Calculated properties

[r2SCAN meta-GGA] silicon, Sb on a lattice site neighboring an O interstitial defect, charge +1, C1 but nearly Cs symmetry, local vibrational mode: the highest of 2, an asymmetric Si-O-Si stretch: share of the mode's kinetic energy (on the defect's O) = 0.80, share of the mode's kinetic energy (on a Si 1.60 Å from the defect's O) = 0.11, share of the mode's kinetic energy (on a Si 1.62 Å from the defect's O) = 0.08, angle of the motion from a ⟨111⟩ direction (for the defect's O) = 3 degrees
[r2SCAN meta-GGA] 4H-silicon carbide, substitutional B impurity at the Si site neighboring a substitutional F impurity at the C site, 4H polytype, charge +2, Cs symmetry, local vibrational mode: the highest of 2, mostly of atoms other than the defect's B and F, in a phonon gap: share of the mode's kinetic energy (on a C 1.64 Å from the defect's B) = 0.22, share of the mode's kinetic energy (on a nearby C, the higher in share of 2 such) = 0.22, share of the mode's kinetic energy (on a C 1.63 Å from the defect's B) = 0.10, share of the mode's kinetic energy (on a nearby C, the lower in share of 2 such) = 0.08, share of the mode's kinetic energy (on the defect's B) = 0.03